Compound  Case  Theory  Remark  Shortest Cu–Al separation, defect charge -1 [Å]
zinc-blende aluminium antimonide  copper interstitial (Cu_i)  r2SCAN+rVV10  the guest may have taken a host atom's site; this charge state isn't settled  2.40